amorphous SiO2 surface bearing 4.1 OH groups per nm², reaction O-H* + HfCp(NMe2)3 → O-Hf(C5H5)(NMe2)2* + HNMe2 (HfCp(NMe2)3 = (cyclopentadienyl)tris(dimethylamido)hafnium) at a full inhibitor layer of 1,3-dimethylimidazol-2-ylidene (bound by IMe + H* → C5H9N2*; 0.7 per nm²), in-plane cell area 1.45 nm² by optB88-vdW//r²SCAN+rVV10 (remark: not checked against measurements; an unconfirmed saddle; one patch of a glass that a learned potential made; the slab has a lower form) → ETS relative to the separated reactants -1.28 eV, transition-state destabilization by the inhibitor (positive if raised), inhibited minus uninhibited surface at their respective best sites 0.62 eV